We ran r²SCAN on InP:Sn (F-43m, N_Sn = 3.1×10²⁰ cm⁻³, 1.56% of In sites) (neutral dopants in a periodic supercell, lattice constants fixed at the undoped r2SCAN+rVV10 values, without SOC) (remark: not checked against measurements) and found that its Fermi energy referenced to the CBM (RBA, dopant-free host, same electron density) is 0.819 eV and its Fermi-level DOS of the undoped crystal in the rigid-band approximation (RBA) at the same electron density n is 2.4e+21 per eV per cm³.
When InP:Se (F-43m, N_Se = 6.1×10²⁰ cm⁻³, 3.12% of P sites) (neutral dopants in a periodic supercell, lattice constants fixed at the undoped r2SCAN+rVV10 values, without SOC) is calculated with r²SCAN (remark: not checked against measurements), the Fermi energy referenced to the CBM (RBA, dopant-free host, same electron density) is 0.920 eV and the Fermi-level DOS of the undoped crystal in the rigid-band approximation (RBA) at the same electron density n is 3.7e+21 per eV per cm³.